DFT results

r²SCAN predicts that the recoil ejection of F from the surface of (100) surface of aluminum, initially bare, with 6.3 fluorine atoms added per square nanometer (kick along the outward normal to the F atom, which has 1 F-Al bond to the surface and is outermost, 1.27 nm² cell at 0 K) has a bond length d_F–Al to the substrate before the impulse of 1.64 Å, a Bader charge on the kicked F atom before the kick of -0.84 e and a mean Bader charge on the bonded Al neighbors before the kick of 2.55 e.